Computed values

crystal; symmetry; system; functional; remark; result
the aqueous cleavage of the Ge-Ge bond of Ge(OH)2-Ge on an edge of a ten-atom cage cut from germanium and capped with H, as on a (100) face (a cluster model of germanium) by HF2⁻; -; 3 further explicit waters, etchant at 1 mol/L, an alternative to the lowest path found, direct path with no adduct; ωB97M-V/C-PCM//B3LYP-D4; "this method missed its lab check; ωB97M-V's barriers for Ge and SiGe are far above those from measured etch rates"; overall free-energy barrier ΔG‡ (25 °C, largest climb from the reactants or any earlier minimum) 112.4 kJ/mol
TiTaN2; I41/amd, #141; vacancy-mediated migration of platinum, atomically ordered alloy, impurity substituting for nitrogen and paired with a vacant nitrogen site; r²SCAN; -; "Bader charge on Pt in the most stable configuration -1.66 e; magnetic moment of the platinum atom in the minimum-energy configuration 0 Bohr magnetons; ground-state relaxation volume 14.5 Å3; shortest Pt–Ti interatomic distance in the most stable configuration 2.30 angstrom; shortest Pt–Ta interatomic distance in the most stable configuration 2.47 angstrom; shortest Pt–N interatomic distance in the most stable configuration 2.92 angstrom"
cubic Sc2O3; Ia-3, #206; substitutional nitrogen impurity at the oxygen site (N(O)), N↑ − N↓ equivalent to 1 μB at q = +4 and 2 μB at q = +3, higher-lying local minimum at q = +4; DD-r2SCAN; "may be a broken-symmetry spin state; one charge is never the lowest (negative U); an unsure charge correction"; "offset ΔQ of the potential energy curve minima for charge states +4 and +3 2.19 amu^½ Å; max. atomic displacement, +4/+3 0.23 angstrom"
the first intermediate in the aqueous cleavage of the Si-N bond of SiF3-N(CH3)2 (a cluster model of SiCN) by F⁻; -; "3 further explicit waters, etchant at 1 mol/L, associative path; at this point: adduct"; ωB97M-V/SMD//B3LYP-D4; -; "WBI of the Si–N bond to the leaving group 0.72; IAO partial charge of the central Si 1.98 e; IAO partial charge of the leaving nitrogen atom -0.70 e"
(001)-oriented anatase TiO2 after surface hydroxylation (4.7 × 10¹⁴ terminal OH groups/cm²); -; C atom (bonded to 2 H, O and C) of intact adsorbed EtOH, coverage 0.78 × 10¹⁴ cm⁻²; r2SCAN+rVV10; the real surface's full reconstruction is left out; "d_C-H 1.09 angstrom; d_C-O 1.45 angstrom; r(C-C) 1.51 angstrom; Δz above the uppermost heavy atom of the adsorbate-free surface 1.6 angstrom"
Pca2₁ ZrO2 with 6.25% In on cation sites, compensated by vacancies on 1.56% of O sites; -; +2% biaxially strained (001) film, disorder represented by a single Zr30In2O63 SQS, concerted polarization flip along the tetragonal pathway; r2SCAN+rVV10; "not checked against measurements; the path passes a structure below both polar states; the tetragonal structure is no minimum here, so the path may pass by others"; polarization switching barrier 29.2 meV per formula unit
WC; P-6m2, #187; interstitial fluorine (F(i)), F at its preferred site, with 3 W and 6 C in its coordination shell; r²SCAN; rough, from a coarse k-mesh; relaxation volume 9.8 Å3
4H-SiC; -; complex formed by a substitutional oxygen impurity at the carbon site and a substitutional sulfur impurity at the carbon site (O(C)–S(C)), lowest-energy structure taken separately for each charge; HSE; "a charge isn't stable at this strain; not checked against measurements"; formation energy at -2% (001) biaxial strain relative to the unstrained crystal, q = 0 943 meV
amorphous mixed oxide of indium, gallium and zinc in the atomic proportions 2:1:3; -; "Zn atom (bonded to 4 O; 3.38 Å from the defect) at an O vacancy (charge +2; the missing O was bonded to 1 Ga and 3 Zn; nearest metals Zn at 2.3 Å, Zn at 2.4 Å, Zn at 2.6 Å, Ga at 3.0 Å and Zn at 3.4 Å)"; LAK on r2SCAN geometries; "such values missed their lab check; a learned potential made the glass"; electric quadrupole interaction constant C_Q(⁶⁷Zn) 14.2 MHz
cyclo[CH(SiH3)CHCHCHCH](ads) on Ti5Si3(0001), Si/Ti-terminated; -; -; optB88-vdW//rev-vdW-DF2; "the same calculation in rev-vdW-DF2 missed its lab check on binding energies; the program warned about an electronic state; some starts fell apart, so it may be short-lived"; "ΔG_ads (harmonic approximation, 200 °C, 10 Pa) -1.21 eV; ΔG_ads (harmonic approximation, 300 °C, 10 Pa) -0.93 eV; ΔG_ads (harmonic approximation, 400 °C, 10 Pa) -0.65 eV"
hexagonal La2O3; -; substitutional copper impurity at the lanthanum site (Cu(La)), total magnetic moment 0 μB for q = 0 and 1 μB for q = -1; HISS; "it has rearranged away from the named sites; the host also self-traps holes; such values missed their lab check"; "vertical emission energy for radiative hole capture at charge state -1 0.43 eV; vertical photoionisation energy for hole release from charge state 0 3.21 eV"
WF6 adsorbed on bare β-Si3N4(10-10); -; coverage 0.76 per nm², intact; r2SCAN+rVV10; "the gap nearly closes, so it's sensitive to the cell and method; at best metastable, as a reacted form is lower in r2SCAN+rVV10; a bond of the surface opens"; "shortest interfacial F-Si bond, adsorbate F to substrate Si 1.71 angstrom; maximum change in W–F bond length upon adsorption 0.298 angstrom"